Calculated properties

| Compound | Symmetry | Method | Result |
|---|---|---|---|
| Ti₆SiAs₂ | P-62m, No. 189 | r2SCAN meta-GGA | average volume of titanium atoms by Bader partitioning 11.9 Å^3; average volume of silicon atoms by Bader partitioning 22.7 Å^3; average volume of arsenic atoms by Bader partitioning 24.2 Å^3 |
| NiZn₁₅ | P-6m2, No. 187 | r2SCAN meta-GGA | average volume of nickel atoms by Bader partitioning 13.5 Å^3; average volume of zinc atoms by Bader partitioning 13.6 Å^3 |